Computed values

When the (110) surface of MgAgSb [F-43m] (6.9 Å film) is calculated with r²SCAN, the DOS within ~0.2 eV of E_F is 0.156 states/eV per atom. When the (11-20) surface of TiSiC2 [P3m1] (6.5 Å film) is calculated with PW91, the E_vac − E_CBM is 3.4 eV. When the CoNiCu(11-20) surface [P3m1, #156] (3.7 Å thin film) is calculated with PET-OMat-S (machine-learned potential), the surface energy is 2.2 J/m^2. We ran HSE06@PBE on a (100)-oriented film of Mg3H2Cl4 (slab thickness of about 7 Å, indexed in the ordered cell, Cl atoms nearest the surface replaced with F) and found that its E_vac − E_CBM is 1.6 eV.